Computed values

rhombohedral PmAg₃Te₃ in R-3; py-sc-fermi, on r2SCAN's energies with HSE06's band edges (remark: perhaps far too low); log10 of the electron carrier density n (cm⁻³) at room temperature: 0.00
tetragonal ErZn₁₂ in I4/mmm, (101) slab; r2SCAN meta-GGA; γ_surf: 1.08 J/m^2
tetragonal Mo₉NiSi₆ in I-42m, (001) slab, no spin; r2SCAN meta-GGA; γ_surf: 2.37 J/m^2
monoclinic Zr₄N₅ in C2/m, (001) slab; r2SCAN meta-GGA; γ_surf: 1.42 J/m^2